Calculated properties

According to rev-vdW-DF2, the reaction Cu(acac)* → Cu(CH3C(O)CHC(CH2)O)* + H* on Cu(111) (acac: acetylacetonate) (remark: this method puts whole depositions too far uphill) has a reaction energy for separately adsorbed reactants and products of 0.59 eV.
According to r2SCAN+rVV10, a slab model of the orthorhombic Pca21 Hf$_{0.5}$Zr$_{0.5}$O$_{2}$ (111) surface (free-standing, 2 cation layers) (c-axis polarization, plane-by-plane Hf/Zr alternation, 1 extra F⁻ on the + surface and as many F in place of O on the − surface per 45 Å² cell) (remark: not checked against measurements) has an average Bader charge per cation in cation layer 1 from the P+ surface of 2.66 e and an average Bader charge per cation in cation layer 2 from the P+ surface of 2.65 e.